1. V_O–F complex near the a-Al2O3/a-SiO2 interface, 2.1 Å from interface 1 on the amorphous Al2O3 side: HSE (remark: one site in one model; a metastable level; includes a wider rearrangement of the stack; this method missed its lab check) defect level (0/-1) above EV of a-Al2O3 4.18 eV
2. N_O near the a-Al2O3/a-InGa3Zn2O8 interface, 4-coordinated site (all Al) in amorphous Al2O3, 5.2 Å away from interface 1: HSE (remark: one site in one model; includes a wider rearrangement of the stack; not converged with the cell's size; this method missed its lab check) defect level (+3/+1) above EV of a-Al2O3 1.42 eV, separation between the amorphous Al2O3 conduction-band edge and the +3/+1 trap level, EC − Et 4.02 eV
3. an As vacancy near the interface of Al2O3 on cation-terminated In0.5Ga0.5As(001), 2.0 Å into the In0.5Ga0.5As from interface 1, the upper cation-terminated (001) face of In0.5Ga0.5As against Al2O3, at a site bonded to 2 Ga + 2 In: HSE (remark: one site in one model; one charge is only metastable; includes a wider rearrangement of the stack; this method missed its lab check) defect level (+2/+1) above EV of a-Al2O3 1.28 eV, separation between the amorphous Al2O3 conduction-band edge and the +2/+1 trap level, EC − Et 4.16 eV, Et − Ev (+1/0), In0.5Ga0.5As 0.71 eV, depth of the (+1/0) level below the In0.5Ga0.5As conduction band minimum -0.19 eV, defect level (+1/0) above EV of a-Al2O3 3.08 eV, separation between the amorphous Al2O3 conduction-band edge and the +1/0 trap level, EC − Et 2.36 eV
4. near-interfacial C_i defect in the Al2O3-on-4H-SiC(0001) structure, 3.6 Å into the 4H-SiC from interface 2, the C face, (000-1), of 4H-SiC against Al2O3, bonded to 1 C + 3 Si at charge +2, bonded to 1 C + 3 Si at charge -2: HSE (remark: one site in one model; not converged with the cell's size; this method missed its lab check) defect level (0/-1) above EV of a-Al2O3 4.45 eV, separation between the amorphous Al2O3 conduction-band edge and the 0/-1 trap level, EC − Et 0.98 eV
5. N_O near the Al2O3/Al0.25Ga0.75N(0001) interface, 1.1 Å into amorphous Al2O3 from interface 2 (N face, (000-1), of Al0.25Ga0.75N), site bonded to 3 Al: HSE (remark: one site in one model; this method missed its lab check) defect level (0/-1) above EV of a-Al2O3 3.09 eV, separation between the amorphous Al2O3 conduction-band edge and the 0/-1 trap level, EC − Et 2.35 eV